Simulation summary

* B3 Mn8 Si2 (space group Pmmn): DFT-r2SCAN (remark: the magnetic order is undecided) net moment 0.00 μB/atom
* lithium orthoantimonate (Li3SbO4) (space group P2/c): r²SCAN+rVV10 net moment 0.00 μB/atom
* Ba2 Ca1 Ge2 N2 (space group P21/m): DFT-r2SCAN net moment 0.00 μB/atom
* Ti2Mn (space group Fd-3m): DFT-r2SCAN net moment 0.16 μB/atom
* La1 Pd5 (space group Cmmm): DFT-r2SCAN net moment 0.00 μB/atom
* Cu1 Ge1 P1 S1 (space group R3m): HSE06+D3 net moment 0.00 μB/atom
* orthorhombic TiPd martensite: DFT-r2SCAN (remark: the magnetic order is undecided) net moment 0.00 μB/atom
* trigonal selenium: r²SCAN+rVV10 net moment 0.00 μB/atom
* Bi1 O4 Zr1 (space group P2/c): DFT-r2SCAN net moment 0.00 μB/atom
* Ag1 As1 In2 S2 (space group I-4m2): DFT-HSE06 net moment 0.00 μB/atom
* RuRh4 (space group R-3m): DFT-r2SCAN net moment 0.00 μB/atom
* Ta6W5Os (space group Immm): r²SCAN+rVV10 net moment 0.00 μB/atom
* Ca1 Ga1 P1 (space group Cmcm): DFT-r2SCAN net moment 0.00 μB/atom
* Pd1 Ti1 Zr1 (space group Amm2): DFT-r2SCAN (remark: the magnetic order is undecided) net moment 0.09 μB/atom
* Ge1 Se1 Sn4 Te4 (space group R3m): HSE06+D3 net moment 0.00 μB/atom
* Hf6NiTe2 (space group P-62m): DFT-r2SCAN net moment 0.00 μB/atom